Computed values

With B3LYP-D4/C-PCM with 12 explicit outer waters, we obtain for [In(C6H4NO2)(H2O)4]²⁺ dissolved in water (octahedral, singlet, ligand bound by 1 carboxyl O and 1 ring N; ligand, in any protonation state: picolinate) a mean In–O_carboxyl distance of 2.197 angstrom, a ⟨r(In–N_ring)⟩ of 2.246 angstrom, a mean In–O(H2O) bond length of 2.192 angstrom, a number of solute–H···OH₂ hydrogen bonds to the outer waters of 8 and a total number of HBs accepted from the outer solvating waters of 1.

Calculations on [In(C4H5NO4)(H2O)3]⁺ in aqueous solution (octahedral, singlet, ligand bound by 1 amine N and 2 carboxyl O; ligand, in any protonation state: L-aspartate) with B3LYP-D4/C-PCM with 12 explicit outer waters yield a mean In–O_carboxyl distance of 2.203 angstrom, a mean indium–amine nitrogen bond length of 2.231 angstrom, a mean In–O(H2O) bond length of 2.193 angstrom, a number of solute–H···OH₂ hydrogen bonds to the outer waters of 8 and a total number of HBs accepted from the outer solvating waters of 4.

Calculations on [In(C7H5O2)(H2O)5]²⁺ dissolved in water (pentagonal bipyramidal, singlet, ligand bound by 2 carboxyl O; ligand, in any protonation state: benzoate) with B3LYP-D4/C-PCM with 12 explicit outer waters yield a mean In–O_carboxyl distance of 2.345 angstrom, a mean In–O(H2O) bond length of 2.236 angstrom, a number of solute–H···OH₂ hydrogen bonds to the outer waters of 10 and a total number of HBs accepted from the outer solvating waters of 5.

With B3LYP-D4/C-PCM with 12 explicit outer waters, we obtain for [In(C3H6NO3)(H2O)4]²⁺ dissolved in water (octahedral, singlet, ligand bound by 1 amine N and 1 carboxyl O, protonated at alcohol O; ligand, in any protonation state: L-serinate) a mean In–O_carboxyl distance of 2.195 angstrom, a mean indium–amine nitrogen bond length of 2.270 angstrom, a mean In–O(H2O) bond length of 2.192 angstrom, a number of solute–H···OH₂ hydrogen bonds to the outer waters of 8 and a total number of HBs accepted from the outer solvating waters of 2.